Task: estimate the DFT (r2SCAN) result for a C_N center in antiperovskite La3InN (Pm-3m) (doped with 12.5% carbon).
Answer: unit-cell edge length a 5.152 Å, average bond length at the dopant site (6 nearest neighbors) 2.586 Å and volume change per atom 0.842 %

Q: What does DFT (LDA) give for the (10-10) MgIn2 surface (P-62m) (thickness t = 14.5 Å) (remark: doubtful: it includes the strain energy of another functional's geometry)?
A: The surface energy per unit area is 0.68 J m⁻².

Task: estimate the DFT (r2SCAN) result for Mn substituting for Fe in FeCo2Ga (Fm-3m) (1 in 8).
Answer: density of states within about 0.4 eV of the Fermi energy 0.527 states/eV per atom, spin polarization near E_F -25.56 % and largest atomic spin magnetic moment 3.251 μ_B

Q: What does HSEsol give for tetragonal palladium sulfide?
A: The calculated band gap is 0.80 eV.
Experimentally, PdS (P42/m) has a band gap of 1.6 eV.

Q: What does DFT (r2SCAN) give for a neutral Vac_In center in Cr6InSi (Pm-3) (32 atoms per supercell)?
A: The density of states within about 0.4 eV of the Fermi energy is 0.757 states/eV per atom.

Task: estimate the hybrid DFT (HSE06) result for the (1 0 0) matlockite-type BaFI surface (P4/nmm) (thickness t = 4.6 Å).
Answer: calculated band gap 5.10 eV

Q: What does DFT (r2SCAN) give for an Y_Zr center in K2Li2ZrTe4 (C2) (1 of 4 replaced) (remark: doubtful)?
A: The net spin magnetization integrated over the cell is 0.221 μ_B and the largest atomic spin magnetic moment is 0.044 μ_B.

Task: estimate the TASK result for Al2MnWO8 (Cmmm).
Answer: largest atomic spin magnetic moment 3.045 μ_B

Task: estimate the DD-RSH-CAM result for ordered BaSe0.5Te0.5 (Pmmn).
Answer: calculated band gap 2.83 eV

Task: estimate the mBEEF result for a sheet of ZrSHCl (R3m) (1-layer).
Answer: average electron effective mass 2.83 m_0

Task: estimate the DFT (r2SCAN) result for Mo4Rh8Co3Ni (Cm).
Answer: density of states within about 0.4 eV of the Fermi energy 0.705 states/eV per atom, spin polarization near E_F -1.44 %, largest atomic spin magnetic moment 1.670 μ_B and ΔH_mix relative to MoRh2Co (Amm2) and MoRh2Ni (Amm2) 2.011 meV per atom

Q: What does hybrid DFT (HSE06) give for the (11-20) Na2ThF6 surface (P-31m) (thickness t = 11.3 Å)?
A: The calculated band gap is 8.19 eV.

Q: What does DFT (PBEsol) give for VIrCoAl (F-43m)?
A: The density of states within about 0.4 eV of the Fermi energy is 0.595 states/eV per atom, the spin polarization near E_F is 72.69 % and the largest atomic spin magnetic moment is 1.309 μ_B.

Task: estimate the r2SCAN+D3(BJ)+SOC result for Ta3W2Mo (Pm).
Answer: density of states within about 0.4 eV of the Fermi energy 0.734 states/eV per atom

Q: What does PBEsol+DMFT give for a Cd_V center in AgNi2VS4 (P-42m) (1 of 4 replaced)?
A: The max. long-lived d moment (PM state) is 0.391 μ_B and the maximum instantaneous local moment of a d shell is 1.763 μ_B.

Task: estimate the DFT (r2SCAN) result for La2InGaO6 (C2/m).
Answer: volume per atom 13.0 Å³/atom

Task: estimate the DFT (r2SCAN) result for a P_O center (next to 4 La) in La6MoO12 (R-3) (1 of 24 replaced).
Answer: net spin magnetization integrated over the cell 1 μ_B

Task: estimate the DFT (PBEsol) result for LaInZnTeSe2 (Pm).
Answer: formation energy from the elements -0.95 eV/atom

Task: estimate the HSEsol result for the (0 1 0) K2AuAgO4 surface (Amm2) (thickness t = 10.7 Å).
Answer: calculated band gap 1.70 eV

Q: What does DFT (PBEsol) give for a neutral Rb vacancy in RbCaCl3 (R3c) (30-atom cell, from the pure elements)?
A: The energy of formation is 5.42 eV.

Task: estimate the DFT (r2SCAN) result for Ag substituting for Ni (site 1 of 2) in Hf2TiPd2Ni2Sb4 (P1) (1 in 6).
Answer: density of states within about 0.4 eV of the Fermi energy 0.383 states/eV per atom

Q: What does DFT (r2SCAN) give for a neutral Ni vacancy in Y2PtNiC (P4/mmm) (30-atom cell, from the pure elements)?
A: The energy of formation is 3.07 eV.

Task: estimate the DFT (r2SCAN) result for SrAuAl6 (P4/mmm).
Answer: unit-cell edge length a 4.343 Å, c-axis length 8.658 Å, density ρ 4.541 g/cm3, avg. NN distance r_NN 2.710 Å and average distance from Au to its 8 nearest neighbors 2.626 Å

Task: estimate the hybrid DFT (HSE06) result for the (110) surface of TaMn2Ge (Fm-3m) (6.2 Å film).
Answer: magnetic moment 1.56 Bohr magnetons per atom

Task: estimate the SCAN+rVV10 result for Au4Al3 (I4/mmm).
Answer: density of states within about 0.2 eV of the Fermi energy 0.121 states/eV per atom

Q: What does DFT (PBEsol) give for Ba4Zn2BiSb3 (Cm)?
A: The formation energy from the elements is -0.81 eV/atom.

Task: estimate the BLYP result for MgHfZrPd (P4mm) (remark: doubtful: it includes the strain energy of another functional's geometry).
Answer: formation energy from the elements -0.43 eV/atom

Task: estimate the mBEEF result for a Pd_Ru center in Sr2RuNbO6 (Fm-3m) (1 of 4 replaced).
Answer: density of states within about 0.4 eV of the Fermi energy 0.249 states/eV per atom

Q: What does CHGNet 0.3.0+D3(BJ) (machine-learned potential) give for LaNiO6I (P312)?
A: The volume per atom is 13.6 Å³/atom.

Q: What does DFT (PBEsol) give for a (0001) film of Mg4PdAu2 (film thickness ~15 Å, plane indexed on the ordered lattice)?
A: The unit-cell edge length a is 4.515 Å, the avg. NN distance r_NN is 2.743 Å and the vertical distance between the top and bottom atoms is 12.75 Å.

Q: What does OFR2 give for a neutral Pt_Co center in Co2PtTe4 (Fd-3m) (28 atoms per supercell)?
A: The density of states within about 0.4 eV of the Fermi energy is 0.397 states/eV per atom.

Q: What does DFT (r2SCAN) give for a Co_Rh center in Ba3CaRh2O9 (P-3m1) (1 of 4 replaced) (remark: doubtful: the cell isn't fully relaxed)?
A: The density of states within about 0.4 eV of the Fermi energy is 0.308 states/eV per atom, the spin polarization near E_F is -85.24 %, the net spin magnetization integrated over the cell is 8 μ_B and the largest atomic spin magnetic moment is 1.146 μ_B.